Calculated properties

[HSE06+SOC] In0.1875Ga0.8125As/Al0.5Ga0.5As on GaAs(001): conduction band discontinuity ΔEc (positive if higher in Al0.5Ga0.5As) = 0.559 eV, valence band discontinuity ΔEv (positive if higher in In0.1875Ga0.8125As) = 0.362 eV, calculated bandgap of In0.1875Ga0.8125As = 1.03 eV, calculated bandgap of Al0.5Ga0.5As = 1.96 eV
[HSE06+SOC] Cd0.9375Mg0.0625S/Zn0.5Mg0.5Se on ZnS0.4375Te0.5625(001): conduction band discontinuity ΔEc (positive if higher in Zn0.5Mg0.5Se) = 0.905 eV, valence band discontinuity ΔEv (positive if higher in Cd0.9375Mg0.0625S) = -0.253 eV, calculated bandgap of Cd0.9375Mg0.0625S = 2.21 eV, calculated bandgap of Zn0.5Mg0.5Se = 2.86 eV
[HSE06+SOC] MgxZn1−xO (x = 0.125)/Mg0.25Cd0.25Zn0.5O heterojunction, strained to Mg0.125Zn0.875O (0001): conduction band discontinuity ΔEc (positive if higher in Mg0.25Cd0.25Zn0.5O) = -0.418 eV, calculated bandgap of Mg0.125Zn0.875O = 2.74 eV, calculated bandgap of Mg0.25Cd0.25Zn0.5O = 2.38 eV
[HSE06+SOC] Si0.71875Ge0.21875Sn0.0625/Ge heterojunction, strained to Ge (110): conduction band discontinuity ΔEc (positive if higher in Ge) = 0.238 eV, valence band discontinuity ΔEv (positive if higher in Si0.71875Ge0.21875Sn0.0625) = -0.392 eV, calculated bandgap of Si0.71875Ge0.21875Sn0.0625 = 0.870 eV, calculated bandgap of Ge = 0.716 eV
[a dielectric-dependent hybrid+SOC] β-Ga2O3/β-In0.5Ga1.5O3 on β-AlIn0.5Ga0.5O3(001): conduction band discontinuity ΔEc (positive if higher in β-In0.5Ga1.5O3) = -0.271 eV, calculated bandgap of β-Ga2O3 = 4.89 eV, calculated bandgap of β-In0.5Ga1.5O3 = 4.58 eV
[a dielectric-dependent hybrid+SOC] CaSnO3/BaTiO3 heterojunction, strained to SrTiO3 (001) (remark: this method failed a lab check: barrier for electrons): conduction band discontinuity ΔEc (positive if higher in BaTiO3) = -0.871 eV
[HSE06+SOC] InxGa1−xP (x = 0.0625)/AlxGa1−xP (x = 0.375) heterojunction, strained to GaP (001): conduction band discontinuity ΔEc (positive if higher in Al0.375Ga0.625P) = -0.201 eV, valence band discontinuity ΔEv (positive if higher in In0.0625Ga0.9375P) = 0.255 eV, calculated bandgap of In0.0625Ga0.9375P = 2.16 eV, calculated bandgap of Al0.375Ga0.625P = 2.21 eV
[HSE06+SOC] Ge1−xSnx (x = 0.125)/Si1−xGex (x = 0.65625) heterojunction, strained to Ge (001): conduction band discontinuity ΔEc (positive if higher in Si0.34375Ge0.65625) = -0.101 eV, valence band discontinuity ΔEv (positive if higher in Ge0.875Sn0.125) = 0.455 eV, calculated bandgap of Si0.34375Ge0.65625 = 0.737 eV
[HSE06+SOC] In0.4375Al0.375Ga0.1875Sb/In0.875Ga0.125As0.25Sb0.75 on In0.8125Ga0.1875Sb(001) (remark: a layer has next to no gap): conduction band discontinuity ΔEc (positive if higher in In0.875Ga0.125As0.25Sb0.75) = -0.644 eV, valence band discontinuity ΔEv (positive if higher in In0.4375Al0.375Ga0.1875Sb) = -0.0349 eV, calculated bandgap of In0.4375Al0.375Ga0.1875Sb = 0.540 eV, calculated bandgap of In0.875Ga0.125As0.25Sb0.75 = -0.139 eV
[HSE06+SOC] MgS1−xSex (x = 0.0625)/HgxZn1−xSe (x = 0.3125) heterojunction, strained to GaAs (110): conduction band discontinuity ΔEc (positive if higher in Hg0.3125Zn0.6875Se) = -1.30 eV, valence band discontinuity ΔEv (positive if higher in MgS0.9375Se0.0625) = -1.78 eV, calculated bandgap of MgS0.9375Se0.0625 = 4.34 eV, calculated bandgap of Hg0.3125Zn0.6875Se = 1.26 eV
[a dielectric-dependent hybrid+SOC] Ba0.5Ca0.5ZrO3/La0.5Bi0.5In0.5Y0.5O3 on Ba0.5Ca0.5ZrO3(001) (remark: this method failed a lab check: barrier for electrons): conduction band discontinuity ΔEc (positive if higher in La0.5Bi0.5In0.5Y0.5O3) = -0.189 eV
[HSE06+SOC] AlAs1−xPx (x = 0.4375)/AlAs1−xPx (x = 0.0625) heterojunction, strained to GaAs (001): conduction band discontinuity ΔEc (positive if higher in AlAs0.9375P0.0625) = 0.194 eV, valence band discontinuity ΔEv (positive if higher in AlAs0.5625P0.4375) = -0.121 eV, calculated bandgap of AlAs0.5625P0.4375 = 1.91 eV, calculated bandgap of AlAs0.9375P0.0625 = 1.99 eV
[HSE06+SOC] GaAs1−xSbx (x = 0.3125)/InxAl1−xAs (x = 0.75) heterojunction, strained to InP (110): conduction band discontinuity ΔEc (positive if higher in In0.75Al0.25As) = -0.0115 eV, valence band discontinuity ΔEv (positive if higher in GaAs0.6875Sb0.3125) = 0.363 eV, calculated bandgap of GaAs0.6875Sb0.3125 = 0.549 eV, calculated bandgap of In0.75Al0.25As = 0.900 eV
[HSE06+SOC] InAs1−xSbx (x = 0.625)/In0.375Al0.5625Ga0.0625As0.25Sb0.75 heterojunction, strained to InAs0.375Sb0.625 (001) (remark: a layer has next to no gap): conduction band discontinuity ΔEc (positive if higher in In0.375Al0.5625Ga0.0625As0.25Sb0.75) = 0.694 eV, valence band discontinuity ΔEv (positive if higher in InAs0.375Sb0.625) = 0.0592 eV, calculated bandgap of InAs0.375Sb0.625 = -0.0267 eV, calculated bandgap of In0.375Al0.5625Ga0.0625As0.25Sb0.75 = 0.726 eV
[HSE06+SOC] Zn0.625Cd0.375S0.6875Se0.125Te0.1875/Zn0.3125Mg0.6875S0.625Se0.375 heterojunction, strained to GaAs (110): conduction band discontinuity ΔEc (positive if higher in Zn0.3125Mg0.6875S0.625Se0.375) = 0.585 eV, valence band discontinuity ΔEv (positive if higher in Zn0.625Cd0.375S0.6875Se0.125Te0.1875) = 0.954 eV, calculated bandgap of Zn0.625Cd0.375S0.6875Se0.125Te0.1875 = 1.97 eV, calculated bandgap of Zn0.3125Mg0.6875S0.625Se0.375 = 3.51 eV
[HSE06+SOC] Ge/Si1−xGex (x = 0.59375) heterojunction, strained to Si0.40625Ge0.59375 (110): conduction band discontinuity ΔEc (positive if higher in Si0.40625Ge0.59375) = -0.0524 eV, valence band discontinuity ΔEv (positive if higher in Ge) = 0.430 eV, calculated bandgap of Ge = 0.589 eV, calculated bandgap of Si0.40625Ge0.59375 = 0.967 eV